HSE06 run on Ga₇Te₁₀ (R32, No. 155), Fe replacing Te (FeTe) (site 1 of 5), 1 in 20 (remark: doubtful: it includes the strain energy of another functional's geometry) finished: substitutional energy = 3.69 eV
r²SCAN+rVV10 run on Na₂GeSe₃ (P2₁/c, No. 14), Br replacing Se (BrSe) (site 2 of 3), 1 in 24 finished: computed gap between the highest occupied and lowest unoccupied levels = 0.709 eV